First-principles data

[r²SCAN+rVV10] SrCuInSe3 (No. 11): mean atoms-in-molecules (AIM) basin volume for Sr = 19.3 Å^3, mean atoms-in-molecules (AIM) basin volume for Cu = 13.4 Å^3, mean atoms-in-molecules (AIM) basin volume for In = 16.5 Å^3, mean atoms-in-molecules (AIM) basin volume for Se = 32.0 Å^3
[r²SCAN] ordered Ba0.75Ca0.25Al2 (No. 160): mean atoms-in-molecules (AIM) basin volume for Ba = 26.2 Å^3, mean atoms-in-molecules (AIM) basin volume for Ca = 15.6 Å^3, mean atoms-in-molecules (AIM) basin volume for Al = 25.1 Å^3
[r²SCAN] CuSn (Pnma): mean atoms-in-molecules (AIM) basin volume for Cu = 14.7 Å^3, mean atoms-in-molecules (AIM) basin volume for Sn = 22.5 Å^3
[r²SCAN] Ir5CuGa6 (P2/m): mean atoms-in-molecules (AIM) basin volume for Ir = 18.4 Å^3, mean atoms-in-molecules (AIM) basin volume for Cu = 11.9 Å^3, mean atoms-in-molecules (AIM) basin volume for Ga = 10.5 Å^3
[r²SCAN+U] SrCoWO6 (No. 5): mean atoms-in-molecules (AIM) basin volume for Sr = 17.5 Å^3, mean atoms-in-molecules (AIM) basin volume for Co = 6.7 Å^3, mean atoms-in-molecules (AIM) basin volume for W = 8.6 Å^3, mean atoms-in-molecules (AIM) basin volume for O = 14.3 Å^3
[r²SCAN+rVV10] LiAc6Si2S14 (No. 143): mean atoms-in-molecules (AIM) basin volume for Li = 3.8 Å^3, mean atoms-in-molecules (AIM) basin volume for Ac = 23.9 Å^3, mean atoms-in-molecules (AIM) basin volume for Si = 5.5 Å^3, mean atoms-in-molecules (AIM) basin volume for S = 29.8 Å^3
[r²SCAN] Fe2NbGe (No. 225): mean atoms-in-molecules (AIM) basin volume for Fe = 12.1 Å^3, mean atoms-in-molecules (AIM) basin volume for Nb = 13.3 Å^3, mean atoms-in-molecules (AIM) basin volume for Ge = 15.3 Å^3
[r²SCAN+U] Sr3NiTc2O9 (No. 164): mean atoms-in-molecules (AIM) basin volume for Sr = 15.8 Å^3, mean atoms-in-molecules (AIM) basin volume for Ni = 8.1 Å^3, mean atoms-in-molecules (AIM) basin volume for Tc = 9.3 Å^3, mean atoms-in-molecules (AIM) basin volume for O = 12.1 Å^3
[r²SCAN] SrMg3Pt2 (No. 12): mean atoms-in-molecules (AIM) basin volume for Sr = 20.7 Å^3, mean atoms-in-molecules (AIM) basin volume for Mg = 7.5 Å^3, mean atoms-in-molecules (AIM) basin volume for Pt = 45.0 Å^3
[r²SCAN] AgSbAsO6 (No. 15): mean atoms-in-molecules (AIM) basin volume for Ag = 15.6 Å^3, mean atoms-in-molecules (AIM) basin volume for Sb = 9.2 Å^3, mean atoms-in-molecules (AIM) basin volume for As = 5.9 Å^3, mean atoms-in-molecules (AIM) basin volume for O = 12.8 Å^3
[r²SCAN] LiHC2O2 (No. 2): mean atoms-in-molecules (AIM) basin volume for Li = 3.2 Å^3, mean atoms-in-molecules (AIM) basin volume for H = 6.5 Å^3, mean atoms-in-molecules (AIM) basin volume for C = 7.3 Å^3, mean atoms-in-molecules (AIM) basin volume for O = 17.0 Å^3
[r²SCAN] Y3Pt8Ag (No. 160): mean atoms-in-molecules (AIM) basin volume for Y = 14.4 Å^3, mean atoms-in-molecules (AIM) basin volume for Pt = 19.7 Å^3, mean atoms-in-molecules (AIM) basin volume for Ag = 18.4 Å^3
[r²SCAN] Nb5Mo4Ru (No. 123): mean atoms-in-molecules (AIM) basin volume for Nb = 14.7 Å^3, mean atoms-in-molecules (AIM) basin volume for Mo = 18.1 Å^3, mean atoms-in-molecules (AIM) basin volume for Ru = 19.4 Å^3
[r²SCAN] Tl3ScCr2Se6 (C2/m): mean atoms-in-molecules (AIM) basin volume for Tl = 28.7 Å^3, mean atoms-in-molecules (AIM) basin volume for Sc = 10.9 Å^3, mean atoms-in-molecules (AIM) basin volume for Cr = 11.2 Å^3, mean atoms-in-molecules (AIM) basin volume for Se = 29.0 Å^3
[r²SCAN] Y3IrCu3 (No. 12): mean atoms-in-molecules (AIM) basin volume for Y = 16.8 Å^3, mean atoms-in-molecules (AIM) basin volume for Ir = 26.4 Å^3, mean atoms-in-molecules (AIM) basin volume for Cu = 21.8 Å^3
[r²SCAN] Ca2Mg3Ag4 (No. 64): mean atoms-in-molecules (AIM) basin volume for Ca = 15.6 Å^3, mean atoms-in-molecules (AIM) basin volume for Mg = 8.9 Å^3, mean atoms-in-molecules (AIM) basin volume for Ag = 36.0 Å^3
[r²SCAN+rVV10] CaThCl6 (R-3): mean atoms-in-molecules (AIM) basin volume for Ca = 13.2 Å^3, mean atoms-in-molecules (AIM) basin volume for Th = 20.1 Å^3, mean atoms-in-molecules (AIM) basin volume for Cl = 33.3 Å^3
[r²SCAN] Ca2Y3Si3O13 (No. 176): mean atoms-in-molecules (AIM) basin volume for Ca = 11.8 Å^3, mean atoms-in-molecules (AIM) basin volume for Y = 12.4 Å^3, mean atoms-in-molecules (AIM) basin volume for Si = 2.8 Å^3, mean atoms-in-molecules (AIM) basin volume for O = 14.8 Å^3
[r²SCAN] SmIrSb (No. 62): mean atoms-in-molecules (AIM) basin volume for Sm = 18.2 Å^3, mean atoms-in-molecules (AIM) basin volume for Ir = 25.3 Å^3, mean atoms-in-molecules (AIM) basin volume for Sb = 22.3 Å^3
[r²SCAN] Ag5AuSe3 (P-1): mean atoms-in-molecules (AIM) basin volume for Ag = 20.0 Å^3, mean atoms-in-molecules (AIM) basin volume for Au = 23.6 Å^3, mean atoms-in-molecules (AIM) basin volume for Se = 23.8 Å^3
[r²SCAN] Sc4Ag3 (No. 139): mean atoms-in-molecules (AIM) basin volume for Sc = 15.5 Å^3, mean atoms-in-molecules (AIM) basin volume for Ag = 26.9 Å^3
[r²SCAN] La5RuIr2 (No. 8): mean atoms-in-molecules (AIM) basin volume for La = 30.5 Å^3, mean atoms-in-molecules (AIM) basin volume for Ru = 32.1 Å^3, mean atoms-in-molecules (AIM) basin volume for Ir = 33.6 Å^3
[r²SCAN] Ba2MgAu4Sn3 (P-4m2): mean atoms-in-molecules (AIM) basin volume for Ba = 27.2 Å^3, mean atoms-in-molecules (AIM) basin volume for Mg = 8.0 Å^3, mean atoms-in-molecules (AIM) basin volume for Au = 30.6 Å^3, mean atoms-in-molecules (AIM) basin volume for Sn = 24.7 Å^3
[r²SCAN] Zn2GaV3O11 (No. 2): mean atoms-in-molecules (AIM) basin volume for Zn = 9.8 Å^3, mean atoms-in-molecules (AIM) basin volume for Ga = 7.0 Å^3, mean atoms-in-molecules (AIM) basin volume for V = 7.2 Å^3, mean atoms-in-molecules (AIM) basin volume for O = 14.2 Å^3